Simulation summary

cubic ZrN (zirconium(III) nitride) (Fm-3m), S at a vacancy trap on the N sublattice, S next to 6 Zr, including the vacancy's formation, S taken from S2 gas, removed N referred to the pure element; PBEsol on rescaled r2SCAN geometries (remark: not checked against measurements); solution energy without ZPE correction 1.79 eV; zero-point-corrected dissolution energy (zero-point term from r²SCAN) 1.85 eV
OSG network (SiCOH) of composition Si22C22O33H66 with as many CH3 groups as silicon atoms, one Kr atom, at one cell's lowest site, centred 2.14 Å from the nearest atom of the undisturbed glass, closest contact Kr to H 2.91 Å; r2SCAN on r2SCAN+rVV10 geometries (remark: not checked against measurements; the glass is a bond-switching model); energy of solution from the gas phase (negative if energetically favourable) 0.00 eV
hexagonal WC (tungsten monocarbide) (P-6m2), Pd_C defect; PBEsol on r2SCAN geometries (remark: not checked against measurements); Pd impurity formation energy, referenced to bulk Pd and diamond 7.93 eV
trigonal Al3Ni2 (P-3m1), Cr_Ni defect; DFT-r2SCAN (remark: not checked against measurements); solution energy of Cr relative to bulk Cr and bulk Ni 2.34 eV
MoN (Pnma), interstitial Pd; PBEsol on r2SCAN geometries (remark: not checked against measurements; the perfect host can distort, which makes this less sure; it pushes an atom of N off its site); solution energy of Pd relative to bulk Pd 7.66 eV
MgAl2O4 in non-crystalline form, one He atom, at one cell's lowest site, centred 2.5 Å from the nearest atom of the undisturbed glass, closest contact He to Mg 2.51 Å; PBE0-D3(BJ) on r2SCAN+rVV10 geometries (remark: not checked against measurements; a learned potential made the glass); energy of solution from the gas phase (negative if energetically favourable) 0.06 eV
AuAl2 (Fm-3m), Sc on Al's site, rich limits set by the pure elements or spontaneous vacancies, ignoring other compounds; RPBE on r2SCAN geometries (remark: not checked against measurements); defect formation energy of dissolved Sc, Au-rich chemical potentials, bulk Sc reference -0.78 eV; defect formation energy of dissolved Sc, Al-rich chemical potentials, bulk Sc reference -0.16 eV
Ca interstitial in a-Ta3N5, charge +2, Fermi level at mid-gap, mean over cells' lowest sites; HSE06 on r2SCAN geometries (remark: not checked against measurements; a learned potential made the glass); E_sol (ref. free Ca atom) -6.93 eV
orthorhombic TiSi2 (titanium disilicide) (Fddd), Sb_i defect; PBEsol on r2SCAN geometries (remark: not checked against measurements; it pushes an atom of Si off its site); solution energy of Sb relative to bulk Sb 3.26 eV
orthorhombic Ni2Si (dinickel silicide) (Pnma), Ge_Ni defect, the lowest of the inequivalent sites; optB86b-vdW on r2SCAN geometries (remark: not checked against measurements); solution energy of Ge relative to bulk Ge and bulk Ni 2.50 eV
orthorhombic Mo2C (molybdenum hemicarbide) (Pbcn), Na_Mo defect; optB86b-vdW on r2SCAN geometries (remark: not checked against measurements); solution energy of Na relative to bulk Na and bulk Mo 2.63 eV
cubic Mo3Si (trimolybdenum silicide) (Pm-3n), B_i defect, most stable site, B taken from B2H6 with release of H2; r2SCAN+rVV10 on rescaled r2SCAN geometries (remark: not checked against measurements); solution energy without ZPE correction 3.52 eV; zero-point-corrected dissolution energy (zero-point term from r²SCAN) 3.20 eV